First-principles data

## trigonal palladium(IV) oxide (space group P-3m1)
PET-MAD-S 1.6+D3(BJ) (machine-learned potential) results
Hill shear modulus: 45.78 GPa
polycrystalline Young's modulus (Hill): 113.8 GPa
elastic stiffness coefficient c$_{11}$: 302.8 GPa
elastic stiffness coefficient c$_{12}$: 95.43 GPa
elastic stiffness coefficient c$_{13}$: 42.37 GPa
elastic stiffness coefficient c$_{33}$: 36.54 GPa

## tetragonal ScNiRhSi$_{2}$ (space group I-4m2)
SevenNet-l3i5 (machine-learned potential) results
Hill shear modulus: 46.44 GPa
polycrystalline Young's modulus (Hill): 126.6 GPa
elastic stiffness coefficient c$_{11}$: 196.4 GPa
elastic stiffness coefficient c$_{12}$: 121.2 GPa
elastic stiffness coefficient c$_{13}$: 128.8 GPa
elastic stiffness coefficient c$_{33}$: 243.9 GPa

## trigonal Cs$_{2}$LiInCl$_{6}$ (space group P-3m1)
PET-OMat-S (machine-learned potential) results
Hill shear modulus: 4.44 GPa
polycrystalline Young's modulus (Hill): 11.77 GPa
elastic stiffness coefficient c$_{11}$: 22.86 GPa
elastic stiffness coefficient c$_{12}$: 7.22 GPa
elastic stiffness coefficient c$_{13}$: 2.72 GPa
elastic stiffness coefficient c$_{33}$: 31.28 GPa

## tetragonal ordered Mg$_{2.5}$Cd$_{0.5}$Pt$_{2}$Au (space group I4/mmm)
PET-OMat-S (machine-learned potential) results
Hill shear modulus: 45.44 GPa
polycrystalline Young's modulus (Hill): 119.8 GPa
highest zone-center phonon frequency of the computed cell: 304.9 cm^-1
ΔE$_{mix}$ vs. P4/mmm Mg$_{3}$Pt$_{2}$Au and P4/mmm Cd$_{3}$Pt$_{2}$Au: 1.917 meV atom⁻¹
ν$_{VRH}$: 0.318
polycrystalline P-wave velocity: 3.837 km s⁻¹

## Ta3Te (space group Pm-3n)
SevenNet-l3i5 (machine-learned potential) results
Hill shear modulus: 67.73 GPa
polycrystalline Young's modulus (Hill): 181.2 GPa
elastic stiffness coefficient c$_{11}$: 289.7 GPa
elastic stiffness coefficient c$_{12}$: 134.2 GPa
elastic stiffness coefficient c$_{44}$: 61.76 GPa
ν$_{VRH}$: 0.338

## orthorhombic ordered MgSe$_{0.25}$Te$_{0.75}$ (space group Cmmm)
PET-OMAD-S (machine-learned potential) results
Hill shear modulus: 32.10 GPa
polycrystalline Young's modulus (Hill): 79.79 GPa
ν$_{VRH}$: 0.243
polycrystalline P-wave velocity: 4.452 km s⁻¹
transverse elastic wave velocity in the polycrystal: 2.595 km s⁻¹
θ$_{D}$^el: 295.7 K

## orthorhombic ordered LaCo$_{2}$Si$_{1.5}$Ge$_{0.5}$ (space group Amm2)
SevenNet-l3i5 (machine-learned potential) results
Hill shear modulus: 46.67 GPa
polycrystalline Young's modulus (Hill): 123.7 GPa
highest zone-center phonon frequency of the computed cell: 344.7 cm^-1
ΔE$_{mix}$ vs. I4/mmm LaCo$_{2}$Ge$_{2}$ and I4/mmm LaCo$_{2}$Si$_{2}$: -0.742 meV atom⁻¹
ν$_{VRH}$: 0.326
polycrystalline P-wave velocity: 5.158 km s⁻¹

## monoclinic Ga$_{2}$B$_{2}$AsBi$_{3}$ (space group C2)
PET-OMAD-S (machine-learned potential) results
Hill shear modulus: 34.91 GPa
polycrystalline Young's modulus (Hill): 88.06 GPa
highest zone-center phonon frequency of the computed cell: 551.1 cm^-1
ΔE$_{mix}$ vs. I-42m Ga$_{4}$AsBi$_{3}$ and I-42m B$_{4}$AsBi$_{3}$: 45.52 meV atom⁻¹
ν$_{VRH}$: 0.261
polycrystalline P-wave velocity: 3.740 km s⁻¹

## tetragonal ordered Cs$_{0.5}$Rb$_{0.5}$I (space group P4/mmm)
PET-MAD-S 1.6+D3(BJ) (machine-learned potential) results
Hill shear modulus: 8.87 GPa
polycrystalline Young's modulus (Hill): 21.87 GPa
elastic stiffness coefficient c$_{11}$: 29.33 GPa
elastic stiffness coefficient c$_{12}$: 5.35 GPa
elastic stiffness coefficient c$_{13}$: 5.95 GPa
elastic stiffness coefficient c$_{33}$: 30.03 GPa

## triclinic AgZnInTe$_{2}$Se (space group P1)
PBEsol results
Hill shear modulus: 17.03 GPa
polycrystalline Young's modulus (Hill): 45.76 GPa
highest zone-center phonon frequency of the computed cell: 217.6 cm^-1
ΔE$_{mix}$ vs. Cm AgZnInTe$_{3}$ and Cm AgZnInSe$_{3}$: 5.796 meV atom⁻¹
ν$_{VRH}$: 0.344
polycrystalline P-wave velocity: 3.485 km s⁻¹

## cubic ZrCu$_{2}$Ga (space group Fm-3m)
PET-OMAD-S (machine-learned potential) results
Hill shear modulus: 25.70 GPa
polycrystalline Young's modulus (Hill): 72.24 GPa
elastic stiffness coefficient c$_{11}$: 169.8 GPa
elastic stiffness coefficient c$_{12}$: 94.36 GPa
elastic stiffness coefficient c$_{13}$: 118.2 GPa
elastic stiffness coefficient c$_{33}$: 147.1 GPa

## orthorhombic Ti$_{3}$Ni$_{2}$PdGe$_{3}$ (space group Amm2)
PET-OMat-S (machine-learned potential) results
Hill shear modulus: 67.28 GPa
polycrystalline Young's modulus (Hill): 175.9 GPa
highest zone-center phonon frequency of the computed cell: 282.9 cm^-1
ΔE$_{mix}$ vs. P-62m TiPdGe and P-62m TiNiGe: 0.534 meV atom⁻¹
ν$_{VRH}$: 0.307
polycrystalline P-wave velocity: 5.722 km s⁻¹

## VP (space group P-6m2)
PET-OMAD-S (machine-learned potential) results
Hill shear modulus: 127.1 GPa
polycrystalline Young's modulus (Hill): 308.2 GPa
elastic stiffness coefficient c$_{11}$: 261.5 GPa
elastic stiffness coefficient c$_{12}$: 89.00 GPa
elastic stiffness coefficient c$_{13}$: 139.3 GPa
elastic stiffness coefficient c$_{33}$: 421.5 GPa

## Ge4SSeTe2 (space group R3m)
PET-OMat-S (machine-learned potential) results
Hill shear modulus: 19.22 GPa
polycrystalline Young's modulus (Hill): 48.27 GPa
elastic stiffness coefficient c$_{11}$: 75.18 GPa
elastic stiffness coefficient c$_{12}$: 23.62 GPa
elastic stiffness coefficient c$_{13}$: 22.22 GPa
elastic stiffness coefficient c$_{33}$: 33.74 GPa

## BaCa3Zn2 (space group P4mm)
HSE06 results
Hill shear modulus: 14.44 GPa
polycrystalline Young's modulus (Hill): 35.01 GPa
elastic stiffness coefficient c$_{11}$: 44.99 GPa
elastic stiffness coefficient c$_{12}$: 5.31 GPa
elastic stiffness coefficient c$_{13}$: 12.21 GPa
elastic stiffness coefficient c$_{33}$: 33.15 GPa

## monoclinic ordered Cd$_{0.25}$Zn$_{0.75}$Te$_{0.25}$Se$_{0.75}$ (space group Pm)
Stillinger-Weber (force field) results
Hill shear modulus: 30.97 GPa
polycrystalline Young's modulus (Hill): 80.37 GPa
highest zone-center phonon frequency of the computed cell: 320.6 cm^-1
ΔE$_{mix}$ vs. Pmm2 CdZn$_{3}$Se$_{4}$ and Pmm2 CdZn$_{3}$Te$_{4}$: 14.31 meV atom⁻¹
ν$_{VRH}$: 0.298
polycrystalline P-wave velocity: 4.419 km s⁻¹

## Ti5AgAl4 (space group P4/mmm)
PBEsol results
Hill shear modulus: 67.48 GPa
polycrystalline Young's modulus (Hill): 170.9 GPa
elastic stiffness coefficient c$_{11}$: 196.7 GPa
elastic stiffness coefficient c$_{12}$: 76.50 GPa
elastic stiffness coefficient c$_{13}$: 93.93 GPa
elastic stiffness coefficient c$_{33}$: 176.7 GPa

## monoclinic ordered Hg$_{0.5}$Zn$_{0.5}$Se$_{0.5}$S$_{0.5}$ (space group Cc)
PBEsol results
Hill shear modulus: 22.29 GPa
polycrystalline Young's modulus (Hill): 59.83 GPa
highest zone-center phonon frequency of the computed cell: 307.6 cm^-1
ΔE$_{mix}$ vs. I-42d HgZnS$_{2}$ and I-42d HgZnSe$_{2}$: 3.378 meV atom⁻¹
ν$_{VRH}$: 0.342
polycrystalline P-wave velocity: 3.741 km s⁻¹

## Cd2HgS2Te (space group P3m1)
Stillinger-Weber (force field) results
Hill shear modulus: 25.28 GPa
polycrystalline Young's modulus (Hill): 65.63 GPa
elastic stiffness coefficient c$_{11}$: 88.16 GPa
elastic stiffness coefficient c$_{12}$: 37.28 GPa
elastic stiffness coefficient c$_{13}$: 34.96 GPa
elastic stiffness coefficient c$_{33}$: 97.04 GPa

## tetragonal Fe$_{4}$Al$_{3}$Ge (space group P4/mmm)
PET-OMat-S (machine-learned potential) results
Hill shear modulus: 86.24 GPa
polycrystalline Young's modulus (Hill): 220.6 GPa
elastic stiffness coefficient c$_{11}$: 240.8 GPa
elastic stiffness coefficient c$_{12}$: 128.9 GPa
elastic stiffness coefficient c$_{13}$: 128.4 GPa
elastic stiffness coefficient c$_{33}$: 244.1 GPa

## MoRuGe (space group P-6m2)
PET-MAD-S 1.6 (machine-learned potential) results
Hill shear modulus: 81.93 GPa
polycrystalline Young's modulus (Hill): 216.2 GPa
elastic stiffness coefficient c$_{11}$: 344.3 GPa
elastic stiffness coefficient c$_{12}$: 205.7 GPa
elastic stiffness coefficient c$_{13}$: 79.20 GPa
elastic stiffness coefficient c$_{33}$: 388.9 GPa

## orthorhombic Nb$_{5}$Sn (space group Cmmm)
PET-OMAD-S (machine-learned potential) results
Hill shear modulus: 53.14 GPa
polycrystalline Young's modulus (Hill): 142.8 GPa
ν$_{VRH}$: 0.344
polycrystalline P-wave velocity: 4.996 km s⁻¹
transverse elastic wave velocity in the polycrystal: 2.436 km s⁻¹
θ$_{D}$^el: 310.7 K

## tetragonal Hf$_{2}$VRu (space group P4/mmm)
SevenNet-l3i5 (machine-learned potential) results
remark: not the ground state
Hill shear modulus: 37.96 GPa
polycrystalline Young's modulus (Hill): 105.8 GPa
elastic stiffness coefficient c$_{11}$: 247.0 GPa
elastic stiffness coefficient c$_{12}$: 144.0 GPa
elastic stiffness coefficient c$_{13}$: 126.6 GPa
elastic stiffness coefficient c$_{33}$: 208.5 GPa

## trigonal BaTlO$_{6}$I (space group P312)
SevenNet-0 (machine-learned potential) results
Hill shear modulus: 27.51 GPa
polycrystalline Young's modulus (Hill): 73.17 GPa
elastic stiffness coefficient c$_{11}$: 142.1 GPa
elastic stiffness coefficient c$_{12}$: 84.54 GPa
elastic stiffness coefficient c$_{13}$: 43.48 GPa
elastic stiffness coefficient c$_{33}$: 75.14 GPa

## tetragonal ordered InP$_{0.4}$Sb$_{0.6}$ (space group I-4m2)
PET-MAD-S 1.6 (machine-learned potential) results
Hill shear modulus: 23.27 GPa
polycrystalline Young's modulus (Hill): 60.48 GPa
elastic stiffness coefficient c$_{11}$: 86.63 GPa
elastic stiffness coefficient c$_{12}$: 23.99 GPa
elastic stiffness coefficient c$_{13}$: 39.97 GPa
elastic stiffness coefficient c$_{33}$: 71.42 GPa

## Ti3RuCu4 (space group P4/mmm)
MACE-MPA-0 (machine-learned potential) results
Hill shear modulus: 55.42 GPa
polycrystalline Young's modulus (Hill): 148.4 GPa
elastic stiffness coefficient c$_{11}$: 188.9 GPa
elastic stiffness coefficient c$_{12}$: 143.6 GPa
elastic stiffness coefficient c$_{13}$: 119.3 GPa
elastic stiffness coefficient c$_{33}$: 236.8 GPa

## tetragonal Hf$_{2}$Ir$_{2}$BiSb (space group P-4m2)
PBEsol results
Hill shear modulus: 67.38 GPa
polycrystalline Young's modulus (Hill): 177.3 GPa
elastic stiffness coefficient c$_{11}$: 251.7 GPa
elastic stiffness coefficient c$_{12}$: 111.8 GPa
elastic stiffness coefficient c$_{13}$: 116.8 GPa

## rhombohedral CdAl$_{4}$As$_{4}$Se (space group R3m)
PET-OMat-S (machine-learned potential) results
Hill shear modulus: 34.04 GPa
polycrystalline Young's modulus (Hill): 86.29 GPa
elastic stiffness coefficient c$_{11}$: 112.4 GPa
elastic stiffness coefficient c$_{12}$: 38.01 GPa
elastic stiffness coefficient c$_{13}$: 32.15 GPa
elastic stiffness coefficient c$_{33}$: 127.5 GPa

## AlGa2NAs2 (space group Imm2)
PBEsol results
Hill shear modulus: 48.47 GPa
polycrystalline Young's modulus (Hill): 123.9 GPa
ν$_{VRH}$: 0.278
Vickers hardness predicted by an empirical model: 7.319 GPa
polycrystalline P-wave velocity: 5.567 km s⁻¹
transverse elastic wave velocity in the polycrystal: 3.087 km s⁻¹

## orthorhombic SrSnSSe (space group Pmm2)
LDA results
Hill shear modulus: 23.20 GPa
polycrystalline Young's modulus (Hill): 59.99 GPa
ν$_{VRH}$: 0.293
polycrystalline P-wave velocity: 3.985 km s⁻¹
transverse elastic wave velocity in the polycrystal: 2.156 km s⁻¹

## rhombohedral CaIn$_{2}$SnO$_{6}$ (space group R3)
MACE-MPA-0 (machine-learned potential) results
Hill shear modulus: 57.75 GPa
polycrystalline Young's modulus (Hill): 151.6 GPa
elastic stiffness coefficient c$_{11}$: 230.9 GPa
elastic stiffness coefficient c$_{12}$: 114.9 GPa
elastic stiffness coefficient c$_{13}$: 85.72 GPa
elastic stiffness coefficient c$_{33}$: 191.7 GPa

## KBa2BiO5 (space group Immm)
MACE-MPA-0 (machine-learned potential) results
Hill shear modulus: 28.76 GPa
polycrystalline Young's modulus (Hill): 75.26 GPa
ν$_{VRH}$: 0.308
polycrystalline P-wave velocity: 4.308 km s⁻¹
transverse elastic wave velocity in the polycrystal: 2.267 km s⁻¹
θ$_{D}$^el: 278.6 K